Simulation summary

At the harmonic transition-state theory on rev-vdW-DF2 level, the reaction HCHO* → CH2* + O* on Ru(0001) precovered with 2.5 acac per nm² (1.59 nm² cell, acac: acetylacetonate) (remark: this method missed its lab check on clean surfaces' barriers; the barrier may be too high, as the path starts above the reactants' lowest state; any barrier to entering the layer is left out) shows a log10 of the reactive sticking probability at 300 °C, assuming no blocking by the layer of -0.7.
According to harmonic transition-state theory on rev-vdW-DF2, the reaction Rh(cod)(Cp)* → Rh(Cp)* + cod* on Rh(111) precovered with 10.2 H per nm² (1.57 nm² cell, cod: 1,5-cyclooctadiene) (remark: this method missed its lab check on clean surfaces' barriers; any barrier to entering the layer is left out; DFT didn't follow the whole path; may be too fast, as any rise to the separated fragments isn't counted) has a log10 of the reactive sticking probability at 300 °C, assuming no blocking by the layer of -5.9.